Zr₂IrAu₂In [Amm2] by DFT (LDA) -> mass density 13.52 g cm⁻³, energy relative to competing phases 101 meV atom⁻¹, DOS(EF) 0.55 per eV per atom
Zr₃Fe₅Al [P6₃/mmc] by DFT (r2SCAN) (remark: the magnetic order is undecided) -> site magnetic moment (max.) 2.68 μ_B, μ0M 0.31 T, modulus of the electron spin polarization P(EF) 9 %, ferromagnetic stabilization energy relative to the lowest competing magnetic order -9 meV per magnetic atom